Simulation summary

crystal  symmetry  system  functional  remark  result
CsMg3CdAs3  Pmm2  -  PBEsol  -  ΔHf -0.6 eV/atom
HfFe2  Fd-3m  -  HISS  -  near-Fermi-level density of states (DOS, window half-width ≈ 0.2 eV) 0.260 states/eV per atom; spin polarization near EF 36.86 %; largest atomic spin magnetic moment 2.869 μ_B
In3BP4  R3m  -  rSCAN  doubtful: it includes the strain energy of another functional's geometry  ΔHf -0.1 eV/atom
Hf2SnSSe5  P3m1  (0001)-plane biaxial strain: -1%  HSE06+D3  -  lattice parameter a 3.704 Å; lattice constant c 19.02 Å; calculated density 6.633 g cm⁻³; average distance from each atom to its closest neighbor 2.635 Å; d_min(Se–first shell) 2.653 Å; longest center-to-vertex distance in the Se coordination polyhedron 2.669 Å
NbRu5CoAl5  I-4m2  at 12 gigapascals  HSE12s  -  near-Fermi-level density of states (DOS, window half-width ≈ 0.4 eV) 0.304 states/eV per atom
Sr4In3Al  Pmm2  sheared by +1.2% between the [100] and [001] axes  BEEF-vdW  -  near-Fermi-level density of states (DOS, window half-width ≈ 0.2 eV) 0.578 states/eV per atom; strain energy per atom 0.153 meV/atom; tangential stress 0.113 GPa
Rb3Nb2S11  C2/c  constrained to the K3Nb2S11 lattice  LDA  -  computed Eg 1.3 eV
B6As5Sb  Pm  (100)-plane biaxial strain: -2%  PET-OMat-S (machine-learned potential)  -  average volume per atom 14 Å3/atom